Within DFT-HSE06, Fe$_{6}$Cu$_{3}$PdNi$_{2}$ (space group No. 123) (-1.5% (001) biaxial strain) is found to have a D(E) averaged from about 0.4 eV below to about 0.4 eV above E$_{F}$ of 0.407 states/eV per atom, a spin polarization P close to the Fermi level of -46.86 % and a maximum local spin moment of 3.230 μB. PdNi2Si6 (space group I4/mmm) was studied in DFT (LDA) (remark: doubtful: it includes the strain energy of another functional's geometry), where its E$_{form}$ equals -0.37 eV per atom. Within DFT-r2SCAN, rutile MgF$_{2}$ (space group No. 136) (-2% (001) biaxial strain) is found to have an out-of-plane strain normal to (001) of 1.349 %. Within DFT-PBEsol, LiICl2 (space group P63/mmc) is found to have a lowest zone-center optical phonon frequency (negative if imaginary) of -36.96 cm⁻¹.